DFT results

Formula, Space group, System, Theory, Result
CaCrBr6, R-3, -, BEEF-vdW, density of states within about 0.2 eV of the Fermi level 0.703 states/eV per atom; spin polarisation near the Fermi level 87.95 %; largest spin moment on one atom 2.731 μB
La2CuIrAs2O2, #115, biaxially strained by -3% in the (001) plane, GGA-PBEsol, "density of states within about 0.2 eV of the Fermi level 0.483 states/eV per atom; energy relative to the unstrained cell 13.70 meV/atom; mean in-plane stress, positive in tension -3.900 GPa"
RhCo2Ir2Al5, #123, lattice fixed to that of RhCo2Ni2Al5, HSE, density of states within about 0.2 eV of the Fermi level 0.177 states/eV per atom; spin polarisation near the Fermi level 14.61 %; largest spin moment on one atom 1.041 μB
MgGa6Al, #123, -, GGA-PBEsol, density of states within about 0.2 eV of the Fermi level 0.352 states/eV per atom
GdNi2P2, #139, "uniaxial ε_[100] = +1.6%, ε⊥ = 0", EV93, density of states within about 0.2 eV of the Fermi level 0.339 states/eV per atom; spin polarisation near the Fermi level -0.02 %; largest spin moment on one atom 6.744 μB
TaMnAl2, P4/mmm, on the lattice of VMnAl2, HSE, density of states within about 0.2 eV of the Fermi level 0.307 states/eV per atom; spin polarisation near the Fermi level -36.34 %; largest spin moment on one atom 3.515 μB
Ti3TaAl2C2, #156, -, vdW-DF3-opt2, density of states within about 0.2 eV of the Fermi level 0.372 states/eV per atom
BaRhSO6, P312, -, N12, density of states within about 0.2 eV of the Fermi level 0.523 states/eV per atom; spin polarisation near the Fermi level -57.92 %; largest spin moment on one atom 0.475 μB
NbWB2, #38, -, DFT-LDA, density of states within about 0.2 eV of the Fermi level 0.373 states/eV per atom
Mg3HfAu4, #123, -, SCAN, density of states within about 0.2 eV of the Fermi level 0.416 states/eV per atom
RuAl2B2, #127, -, HSE, density of states within about 0.2 eV of the Fermi level 0.137 states/eV per atom; shear modulus (Hill average) 124.7 GPa; Young's modulus (Hill average) 316.3 GPa; elastic constant C11 544.2 GPa; elastic constant C12 99.16 GPa; elastic constant C13 86.65 GPa
Cu2GaMnSe4, I-42m, -, GGA-PBEsol, density of states within about 0.2 eV of the Fermi level 0.321 states/eV per atom; spin polarisation near the Fermi level 98.47 %; largest spin moment on one atom 3.751 μB
MnCoPtAl, F-43m, -, GGA-PBEsol, density of states within about 0.2 eV of the Fermi level 0.235 states/eV per atom; mean Fermi velocity 6.914 10⁵ m/s; spin polarisation near the Fermi level 83.16 %; shear modulus (Hill average) 84.12 GPa; Young's modulus (Hill average) 221.8 GPa; elastic constant C11 264.4 GPa
GdCuSi, #194, biaxially strained by -4.5% in the (10-10) plane, r²SCAN, density of states within about 0.2 eV of the Fermi level 0.288 states/eV per atom; spin polarisation near the Fermi level 51.61 %; largest spin moment on one atom 6.824 μB
Ti4ZrFe5, P4/mmm, at 6 GPa, WC, density of states within about 0.2 eV of the Fermi level 0.415 states/eV per atom
Al3NbMo4, P4/mmm, -0.5% biaxial strain in the (100) plane, DFT-LDA, density of states within about 0.2 eV of the Fermi level 0.589 states/eV per atom